{"formula": "atomic O on the Mo/Si-terminated tetragonal MoSi2(110) surface", "case": "1.9 O atoms/nm², most stable site", "xc": "rev-vdW-DF2", "lowest of three vibrational eigenfrequencies with only the O atom free to move [cm^-1]": 221, "O local vibrational mode (LVM) frequency, middle of three, host frozen [cm^-1]": 322, "ν_max(O) (highest of 3 modes, fixed host) [cm^-1]": 502}
{"formula": "α-quartz SiO2", "case": "complex formed by substitutional S on the O site and substitutional Al on the Si site (S(O)–Al(Si)), charge +2, spin 1/2, about C1 symmetry, nucleus: S with 1 O at 1.58 Å and 1 Si at 2.35 Å, part of the defect and with the most spin", "xc": "PBEsol on HSE06 geometries", "spin-up minus spin-down electron count in the atom's Voronoi cell [electrons]": 0.667}
{"formula": "HfSiO4", "sg": "I4_1/amd, #141", "case": "complex formed by substitutional P on the Si site and substitutional Al on the Si site (P(Si)–Al(Si)), charge -1, spin 1/2, about C1 symmetry, nucleus: O with 1 P at 1.60 Å and 2 Hf at 2.24 to 2.27 Å, 1.6 Å from the atom with the most spin", "xc": "r2SCAN on HSE06 geometries", "remark": "this charge is never the stable one; in a test radical the isotropic part was over 25% off the all-electron value", "Fermi contact hyperfine coupling a_iso of ¹⁷O [MHz]": -16.8, "¹⁷O anisotropic HFCC A_aniso (A∥ = A_iso + 2A_aniso) [MHz]": -3.69}
{"formula": "Pca2_1 Hf0.5Zr0.5O2 (101) slab in vacuum (8 cation layers)", "case": "polar axis c, Hf and Zr in alternate planes, with 1 × (O added as a peroxide) on each face per 37 Å² cell", "xc": "r2SCAN+rVV10", "remark": "not checked against measurements; it may have no barrier to the lower form; only metastable", "cation layer 7–8 spacing (numbering from the +P face) [angstrom]": 1.612}